First-principles data

Task: estimate the DFT-PBEsol result for the (11-20) facet of Ba2HN [P-3m1, No. 164] (film 5.8 angstroms in thickness).
Answer: E_vac − E_CBM 1.28 eV

Task: estimate the BEEF-vdW result for a zinc-for-aluminum substitution (5-fold site) in Ag3Al8Y3 [C2/m, No. 12] (substitution level 1/16) (remark: doubtful: it includes the strain energy of another functional's geometry).
Answer: ΔE_sub -0.11 eV

Task: estimate the DFT-PBEsol result for ordered Ta1.5Nb1.5W2Mo2 [Cmmm, No. 65].
Answer: polycrystalline P-wave velocity 5.236 km s⁻¹, transverse acoustic velocity v_T in polycrystalline form 2.671 km s⁻¹ and θ_D from elastic constants 351.6 K

Task: estimate the DFT-HSE06 result for the (11-20) facet of NiPd2Sc4Zn [R-3m, No. 166] (film 9.2 angstroms in thickness).
Answer: WF 3.46 eV

Task: estimate the DFT-r2SCAN result for a neutral S vacancy in PtRh2S4 [I41/amd] (28-atom cell).
Answer: D(E) averaged from about 0.4 eV below to about 0.4 eV above E_F 0.529 states/eV per atom

Task: estimate the DFT-HSE06 result for a neutral phosphorus vacancy in BiGa2P [I-42d, No. 122] (32-atom supercell, referenced to the pure elements) (remark: doubtful: it includes the strain energy of another functional's geometry).
Answer: formation enthalpy 3.31 eV

Q: What does DFT-HSE06 give for ordered CaMg0.5Hg1.5O3 [C2/m, No. 12]?
A: The calculated band gap is 3.68 eV.

Q: What does r2SCAN+D4 give for a sulfur-for-tellurium substitution (site 2 of 2) in ordered BaSe0.25Te0.75 [Pmmm, No. 47] (substitution level 1/12)?
A: The ΔE_sub is -0.47 eV.